compound  space group  case  method  remark  result
gas-phase reaction NiBr → Ni + Br  -  -  a collision-limit estimate on CCSD(T)//PBE0-D3(BJ)  not checked against measurements; a ground state's spin is unsure  maximum possible log10 k∞ at 200 °C, k∞ in s⁻¹ -19.3; maximum possible log10 k∞ at 300 °C, k∞ in s⁻¹ -13.4; maximum possible log10 k∞ at 400 °C, k∞ in s⁻¹ -9.2
α-quartz silica  P3$_{2}$21  tin–boron defect pair (Sn$_\text{Si}$–B$_\text{Si}$), charge 0, spin 1/2, about C1 symmetry, nucleus: Si with 4 O at 1.60 to 1.62 Å, 3.44 Å from the atom with the most spin  PBEsol on HSE06 geometries  -  Voronoi atomic spin population ρ 0.000 electrons
alpha-alumina  -  substitutional ruthenium impurity at the aluminum site, net spin moment: 2 μB for charge -3, 1 μB for charge -4, metastable defect configuration for charge -3  DD-r²SCAN  one charge is never the lowest (negative U); an unsure charge correction; one vibration describes it poorly; such barriers missed their lab check, and real ones can be far lower  E$_{b}$,n (classical, CC diagram, q = -3 before capture) 1.31 eV
wurtzite AlN with Mg on 6.25% of the cation sites and W on 2.08% of the cation sites  -  stress-free, one quasi-random Al44Mg3WN48 cell, single domain  DFT-HSE06  the same calculation in r2SCAN+rVV10 missed its lab check  piezoelectric charge constant d33 6.7 pm/V; piezoelectric charge constant d31 -2.6 pm/V; piezoelectric charge constant d15 -2.6 pm/V; film piezoelectric modulus d33,f under substrate clamping, along c 4.99 pm/V
a free-standing (010) film of 6 cation layers cut from antipolar orthorhombic (Pbca) ZrO2  -  indexed on a 10.1 × 5.3 × 5.1 Å cell, with 5 H2O taken up on each face per 51 Å² cell  r²SCAN on r²SCAN+rVV10 geometries  not checked against measurements  ΔE vs. bulk m-phase (P21/c) and free H$_{2}$O at 0 K -34.5 meV per cation; parent-crystal ΔE vs. bulk monoclinic (P21/c) 39.8 meV per cation
NH$_{2}$- and NH-covered beta-phase Si$_{3}$N$_{4}$(0001) (6.0 and 6.0 per nm², respectively)  -  O atom (bonded to C and Ti; accepting an H bond from N; one of 4 alike) of intact adsorbed Ti(OiPr)4, adsorbed at an areal density of 0.67/nm²  r²SCAN+rVV10  -  internuclear distance of the oxygen-carbon bond 1.42 Å; internuclear distance of the oxygen-titanium bond 1.85 Å; H···acceptor distance of the hydrogen bond accepted from N 2.05 Å; height along the surface normal, measured from the adsorbate-free slab's topmost heavy atom 1.8 Å
pristine (100) surface of TiN  -  reaction Ru(tmm)(CO)3 → RuC7H6O3* (in which its C bonds to the surface's N; Ru(tmm)(CO)3 = tricarbonyl(trimethylenemethane)ruthenium), 1.16 nm² surface unit cell  r²SCAN+rVV10  this method missed its lab check on barriers  activation barrier relative to the adsorbed state 0.61 eV; E$_{TS}$ relative to the separated reactants -0.92 eV
aqueous cleavage of the Si-Ge bond of Si(OSiH3)2(GeH3)-GeH3 (a cluster model of SiGe under its native oxide) by HF  -  microsolvated by 3 extra waters, 1 mol/L etchant, associative route  ωB97M-V/C-PCM//B3LYP-D4  this method missed its lab check  reactant-complex free energy at 25 °C, referenced to the free reactants 42.1 kJ/mol; relative Gibbs free energy of TS1 (Si-F bond forming and 2 H transfers, 25 °C, separated reactants set to zero) 61.7 kJ/mol; ΔG for forming the first intermediate, an adduct, from the separate reactants at 25 °C 62.4 kJ/mol; free energy of the second transition state (Si–Ge bond breaking) relative to the isolated reactants at 25 °C 85.8 kJ/mol; Gibbs free energy of the second intermediate (bond cleaved, new group on the central atom) relative to the separated reactants at 25 °C 44.8 kJ/mol; G$_{rel}$ of the product complex (25 °C, reference: infinitely separated reactants) -76.5 kJ/mol
amorphous In-Zn oxide (In:Zn = 1:3)  -  O atom (bonded to 2 In and 2 Zn; 3.25 Å from the defect) at an O vacancy holding one H (charge +1; as H on metal; the missing O was bonded to 1 In and 3 Zn; nearest metals Zn at 1.9 Å, Zn at 2.0 Å, In at 2.3 Å, Zn at 2.4 Å and Zn at 3.1 Å)  DFT-r2SCAN  not checked against measurements; a learned potential made the glass; without the cell's charged background, about 0.2 eV higher per unit of positive charge; with the core hole its sign may differ  initial-state contribution to the O 1s binding energy shift from the average over O atoms in the defect-free film 0.09 eV; initial-state O 1s core-level binding energy shift relative to the same atom in the defect-free structure 0.16 eV
amorphous indium gallium oxide (In:Ga = 2:1 in atomic ratio) with interstitial oxygen  -  site forming a peroxide in charge state 0, one O bonded to Ga (1.88 Å) and In (2.39 Å), the other to Ga (1.90 Å) and In (2.23 Å), Fermi level at the CBM, relative to ½O$_{2}$  DFT-HSE06  a learned potential made the glass; not checked against measurements, and a related check on crystals missed; a single hole may be bound too weakly; one site in one model; a lower form of another sort isn't counted  E$_{form}$, charge state -1 0.72 eV
the reaction Ru(PhEt)(chd)* → Ru(chd)* + PhEt* on Ru(0001) precovered with 5.0 O per nm²  -  1.59 nm² cell, PhEt: ethylbenzene, chd: 1,3-cyclohexadiene  RPBE//rev-vdW-DF2  the clean surface's value is doubtful; DFT didn't follow the whole path; the saddle is mainly another motion than the bond's breaking  change in transition-state energy from the clean surface, with both energies relative to the gas -0.08 eV
tantalum carbide  Fm$\bar{3}$m  vacancy-mediated gold diffusion, substituting for C, as a complex with a vacant C site  DFT-r2SCAN  -  Q$_{Bader}$(Au), lowest-energy state -1.13 e; m_Au, lowest-energy state 0.0 μB; ground-state relaxation volume 15.2 Å3; shortest Au-Ta distance in the lowest-energy state 2.50 Å; shortest Au-C distance in the lowest-energy state 3.16 Å
the reaction AlBr2Cl* → AlBrCl* + Br* on Al-terminated Al3Ti(110)  -  -  RPBE//rev-vdW-DF2  this method puts whole depositions too far uphill  reaction energy relative to isolated adsorbed species, without coadsorbate interactions 0.02 eV
Mn at the Σ9 symmetric tilt grain boundary with [1$\bar{1}$0] tilt axis and (221) habit plane in fcc Ir  -  solute concentration at the boundary of 1 atom/0.89 nm²  RPBE  only its sign in r2SCAN was checked against measurements  Rice-Wang change in work of separation per solute atom, solute at its most stable site on either fracture surface (negative if embrittling) -0.18 eV
(111)-oriented bixbyite-phase In$_{2}$O$_{3}$ with HF adsorbed on its previously bare surface at an areal density of 6.8 nm⁻²  -  reaction HF(g) → HF(surface, split or whole), surface unit cell of 1.78 nm²  r²SCAN+rVV10  not checked against measurements; a rebuilt layer, which a real surface needn't reach  ΔE$_{r}$ averaged over coverage from 0 to this value -1.57 eV; incremental reaction energy, averaged from 5.1 per nm² up to this coverage -1.44 eV
reaction Ti(N(CH3)2)* → Ti* + N(CH3)2* on Si-terminated C49-TiSi2(021) (axes a < c < b)  -  -  optB88-vdW//rev-vdW-DF2  the same calculation in rev-vdW-DF2 missed its lab check  forward barrier E$_{a}$,fwd, referenced to the adsorbed reactant 1.42 eV
6-atom silver cluster adsorbed on θ-TaN(0001) whose next N sites are all filled by NH  -  without surface reaction  r²SCAN+rVV10  this method missed its lab check; a larger cell may hold a lower, longer shape; the program warned about an electronic state; the slab's magnetism may be an artefact; an idealized termination  energy of the heaped or upright form less the flat-lying form -0.05 eV
seventh transition state in the aqueous cleavage of the Si-N bond of Si(NH2)2(OH)-N(SiH3)2 (a cluster model of silicon nitride) by water (helped by H3PO4)  -  3 further explicit waters, etchant at 1 mol/L, associative path; at this point: H transfer  B3LYP-D4/C-PCM  -  r(Si–N_leaving) 1.878 Å; abs(ν$_{imag}$) 545 cm⁻¹
fluorine adatom on molybdenum (110)  -  -  DFT-PBEsol  not checked against measurements  energy change on adsorbing an isolated atom on the surface (negative if bound) -5.332 eV
F-terminated m-ZrO$_{2}$($\bar{1}$11) (18.0 F nm⁻²)  -  reaction Zr* + 4 F* + 4 Ga(NMe2)3(g) → Zr vacancy + Zr(NMe2)4(g) + 4 GaF(NMe2)2(g) at a top Zr atom (originally bonded to already come out onto the surface, 6.4 Å from its site, and has 6 F), reconstructed surface, 1.33 nm² cell  HSE06-D3(BJ)//r²SCAN+rVV10  r2SCAN+rVV10 missed its lab check on which materials etch; the surface has many rebuilt forms, and lower ones may exist; the surface is metastable, as it has a lower form  total reaction energy per atom removed 4.36 eV
FeB-type TiSi  Pnma  -  RPBE  not checked against measurements  Sharvin conductance per unit area through the (111) plane 0.243 ×10¹⁵ S/m²; ballistic conductance per area, mean over all planes 0.240 ×10¹⁵ S/m²
bare (0001) face of cobalt  -  reaction BuPO3H2 → C4H10O3P* + H* (by C-H scission; BuPO3H2 = butylphosphonic acid), in-plane cell area 1.47 nm², pressure of the gas 10 Pa  transition-state theory on rev-vdW-DF2//r²SCAN+rVV10  this method missed its lab check on sticking probabilities; with estimated vibrations  log10 of the rate constant from the adsorbed state in s⁻¹ at 250 °C 5.8
zinc-blende Si$_{0.5}$Ge$_{0.5}$  -  silicon–germanium divacancy (V$_\text{Si}$–V$_\text{Ge}$), atomically ordered alloy, Q = -1, spin state S = 1/2, point symmetry ≈ C1  r²SCAN on HSE06 geometries  the ground state is unsure; sensitive to the k-mesh  integrated spin density summed over all Ge sites 0.65 electrons; integrated spin density summed over all Si sites 0.35 electrons
hcp osmium  -  (11$\bar{2}$0) single crystal, transport along [0001], fully diffuse surface scattering (p = 0)  r²SCAN + a Boltzmann size-effect model  -  electrical resistivity as a 5 nm thin film at 295 K 8.16 μΩ-cm; electrical resistivity as a 10 nm thin film at 295 K 6.98 μΩ-cm; electrical resistivity as a 20 nm thin film at 295 K 6.35 μΩ-cm
amorphous InGaZnO4 of low density (5.53 g/cm³)  -  O atom (of a hydroxyl; neighbours Ga at 1.87 Å (which has 4 O), In at 2.24 Å (6 O); H at 1.019 Å; 1.02 Å from the defect) at interstitial H (charge -1; as a hydroxyl; nearest metals Ga at 2.2 Å, Zn at 2.4 Å, In at 2.7 Å, Ga at 2.8 Å and Zn at 2.9 Å)  r²SCAN ΔSCF  a learned potential made the glass; metals trap two of the electrons, and in HSE06 such forms are almost never as stable as charge +1; includes a lasting rearrangement of the glass; without the cell's charged background, about 0.2 eV higher per unit of positive charge  XPS chemical shift ΔE$_{b}$ of the O 1s level relative to its mean in the defect-free film 1.02 eV
α-gallium nitride  -  titanium interstitial, charge +2, spin 1, about C3v symmetry, nucleus: Ga with 4 N at 1.82 to 2.12 Å and 1 Ti at 2.34 Å, 2.34 Å from the atom with the most spin, mean of 3 alike  r²SCAN on HSE06 geometries  the isotropic part lacks core polarization; in a test radical the isotropic part was over 25% off the all-electron value  isotropic hyperfine parameter a(⁶⁹Ga) 56.3 MHz; axial hyperfine coupling constant b of ⁶⁹Ga (with A∥ = a + 2b) 8.63 MHz
Ag  Fm-3m  Si on Ag's site at the intrinsic stacking fault on (111)  r²SCAN (VASP)  -  relaxation volume Ω$_{rel}$ in the bulk-like region distant from the fault -2.4 Å3
O vacancy with 2 added H atoms near the amorphous SiO$_{2}$/amorphous InGaZnO$_{4}$ interface  -  within non-crystalline InGaZnO$_{4}$, 6.4 Å from interface no. 1  DFT-r2SCAN  one site in one model; a nearby site is lower; a lower state of another sort isn't counted; a lower structure may be missing; the passivant doesn't stay bonded at the defect; not checked against measurements  binding energy of 2 H relative to free atoms (positive = bound), in charge state +2 before and after 5.71 eV
gas-phase reaction BBr3(NCMe) → BBr3 + MeCN  -  NCMe: acetonitrile  ωB97M-V//PBE0-D3(BJ)  this method missed its lab check  bond dissociation enthalpy (BDE) at 298 K 43.8 kJ/mol; reaction Gibbs free energy at 298 K and 1 bar -2 kJ/mol; reaction Gibbs free energy at 500 K and 1 bar -35 kJ/mol; reaction Gibbs free energy at 700 K and 1 bar -68 kJ/mol
H-covered 2×2 InP(001) surface  -  neutral S atom on P's site, 1.39 nm² periodic cell with one H atom on every dimer  r²SCAN+rVV10  this method missed its lab check; includes a rearrangement of the surface  segregation energy from the ninth atomic layer to the top atomic layer (a covered site) (negative if favourable) -0.16 eV; segregation energy from the ninth atomic layer to the top atomic layer (a threefold site next to one anion) (negative if favourable) -0.41 eV
gas-phase reaction IrCp(chd) + H2 → IrH(chd) + CpH  -  chd: 1,3-cyclohexadiene  ωB97M(2)//PBE0-D3(BJ)  not checked against measurements  ΔrH(298 K) 274.4 kJ/mol
HfO$_{2}$ in the tetragonal P42/nmc structure with In replacing 6.25% of the cations, charge-balanced by vacancies on 1.56% of the O sites  -  zero stress, one Hf$_{30}$In$_{2}$O$_{63}$ special quasirandom structure (SQS)  DFT-HSE06  the same calculation in r2SCAN+rVV10 missed its lab check; the tetragonal cell is distorted, and is tetragonal only on average  direction-averaged clamped-strain static permittivity 29.0; smallest principal component of the clamped static dielectric tensor 18.8; middle principal static relative permittivity at fixed strain 32.9; maximum principal value of the clamped static dielectric tensor (constant strain) 35.4